Simulation summary

- titanium iridium silicide Ti3IrSi4 in No. 6, -2.25% axial strain in the [100] direction: PET-MAD-S 1.6 (machine-learned potential) volume 14.2 Å³ per atom